Calculated properties

Compound, Symmetry, Case, Method, Result, measured
FeNiGe, Pnma, -, r²SCAN, density 8.37 g/cc; atomisation energy per atom 4.51 eV/atom; N(E_F) 0.236 per eV per atom, -
LiH6AsO6, R3, compare: mixture, DFT-LDA, volume in the local-density approximation 6.76 A^3/atom; E_form calculated within the LDA -1.486 eV/atom, -
MgRh7H2, Fm-3m, -, r²SCAN, cell volume per atom 11.6 A^3/atom, -
KBiO2, C2/c, -, HSE, calculated energy band gap 2.62 eV, -
NiFe2O4, Pmma, -, r²SCAN, density 5.34 g/cc; energy above the lowest-energy combination of other phases 65 meV per atom; atomisation energy per atom 5.14 eV/atom, "NiFe2O4 (trevorite, Fd-3m): density 5.37 g/cm³ (X-ray)"
LuScO3, R-3, -, GGA-PBE, net magnetic moment μ 0.00 μ_B/atom, -
SrCaI3, Cmc21, -, r2SCAN+rVV10, cell volume per atom 37.3 A^3/atom, -
Sr3Fe2W2O12, P-4, -, r2SCAN+U, cell volume per atom 12.7 A^3/atom, -
CsCrS2, R-3m, -, GGA-PBE, net magnetic moment μ 0.00 μ_B/atom, -
K2PbCuCl6, P21/c, -, r2SCAN+rVV10, density 3.55 g/cc; energy above the lowest-energy combination of other phases 49 meV per atom; atomisation energy per atom 3.26 eV/atom, -
Y2CoMnO6, P21/c, -, GGA-PBE, cell volume per atom 11.1 A^3/atom, -
TlBiO2, C2/c, -, GGA-PBE, density 7.51 g/cc; energy above the lowest-energy combination of other phases -2 meV per atom; atomisation energy per atom 3.65 eV/atom, -
Co4Be3P, P4/mmm, -, r²SCAN, cell volume per atom 8.7 A^3/atom, -
Pb7Br2Cl12, P-6, -, r2SCAN+rVV10, cell volume per atom 26.5 A^3/atom, -
Bi3O4Br, P4/mmm, -, r2SCAN+rVV10, calculated lowest direct bandgap 1.95 eV, -
Ca2MnO3, P-3m1, -, r2SCAN+U, cell volume per atom 12.8 A^3/atom, -